Simulation summary

FePd2Ni6 [C2/m, monoclinic], (100)-oriented surface, film thickness 10.2 Å
functional: EAM (force field)
surface energy γ: 1.99 J m-2

InGa5P3Sb3 [P1, triclinic], neutral indium-on-antimony antisite (In_Sb) (site 3 of 3), 24-atom cell, μi = μi(pure element)
functional: DFT-PBEsol
remark: doubtful
ΔEf: 0.84 eV

WIr2Al8 [Immm, orthorhombic], (001)-oriented surface, film thickness 16.5 Å
functional: TM
remark: doubtful: it includes the strain energy of another functional's geometry
surface energy γ: 2.26 J m-2

Ga7BIn4P8As4 [Fmm2, orthorhombic]
functional: PET-OMat-S (machine-learned potential)
formation energy per atom: -0.25 eV per atom

Sr2MgPd3Ge4 [P-4m2, tetragonal], neutral magnesium-on-germanium antisite (Mg_Ge) (site 1 of 3), 30-atom supercell
functional: DFT-HSE06
density of states within about 0.4 eV of the Fermi energy: 0.380 states/eV per atom

ZnSnPSb [I212121, orthorhombic], phosphorus-site oxygen (O_P), 1 out of 8
functional: DFT-r2SCAN
lattice parameter a: 5.940 Å
b-axis length: 5.957 Å
c: 11.85 Å
average distance from the dopant site to its 4 nearest neighbors: 2.220 Å
relative change in volume per atom: -2.352 %

BaIrGaO6 [P312, trigonal], neutral hydrogen interstitial defect (H_i), 27-atom cell, μi = μi(pure element)
functional: SevenNet-0 (machine-learned potential)
ΔEf: -1.60 eV

two-layer pseudowollastonite (CaSiO3) [C2/c], Cr substituting for Si (site 2 of 2), 1 in 6
functional: DD-r²SCANH
calculated width of the largest electronic gap close to EF: 6.463 eV
calculated E_gap (HOMO-LUMO): 6.463 eV
total magnetic moment per cell: 2 Bohr magnetons
largest atomic spin magnetic moment: 1.656 Bohr magnetons

AgBiSF2 [Cmcm], (110) surface, 11.0 Å film
functional: DFT-HSE06
remark: doubtful: the cells may differ in a second way, such as a distortion that only some of them made, so their differences needn't come from the stated change
surface energy γ: 0.13 J m-2

Y2PdGe2 [P4/mbm, tetragonal], (100)-oriented surface, film thickness 6.8 Å
functional: DFT-PBEsol
remark: doubtful
density of states within about 0.2 eV of the Fermi energy: 0.711 states/eV per atom

InAl3Sb3As [P1]
functional: DFT-HSE06
formation energy per atom: -0.32 eV per atom

VPt2Se4Te2 [C2/m, monoclinic], tellurium-site iodine (I_Te), 1 out of 6
functional: DFT-r2SCAN
remark: doubtful: it includes the strain energy of another functional's geometry
substitution energy E_sub: -0.03 eV